DFT results

Within SevenNet-0 (machine-learned potential), intermetallic TaW3 (space group P4/nmm) is found to have a bulk modulus B0 of 259 GPa.
Within PET-OMAD-S (machine-learned potential), LaCu2Al3 (space group P6/mmm) is found to have a bulk modulus B0 of 88 GPa.
Within HISS, WSr2CO6 (space group P-1) is found to have a bulk modulus B0 of 152 GPa.
HfRhPtGa (space group I-4m2) was studied in PET-OMat-S (machine-learned potential), where its bulk modulus B0 equals 181 GPa.
Li2GaScO4 (space group I-4) was studied in DFT-PBEsol, where its bulk modulus B0 equals 82 GPa.
Within DFT-PBEsol, SnZnAsSb (space group I212121) is found to have a bulk modulus B0 of 53 GPa.
RbK2ReO4 (rubidium potassium rhenium oxide) (space group I-4) was studied in SevenNet-0 (machine-learned potential), where its bulk modulus B0 equals 32 GPa.
Cs2Pd2CoS4 (cesium palladium cobalt sulfide) (space group Fmmm) was studied in DFT-PBEsol, where its bulk modulus B0 equals 24 GPa.
LiMgInO3 (lithium magnesium indium oxide) (space group Imm2) was studied in DFT-PBEsol, where its bulk modulus B0 equals 133 GPa.
ZnTa4C2P (space group P-6m2) was studied in DFT-PBEsol, where its bulk modulus B0 equals 210 GPa.
Sr2Ni2In3Sn3 (space group C2) was studied in MACE-MPA-0 (machine-learned potential), where its bulk modulus B0 equals 53 GPa.
Within DFT-PBEsol, Nb3MoAl2C2 (space group P3m1) is found to have a bulk modulus B0 of 187 GPa.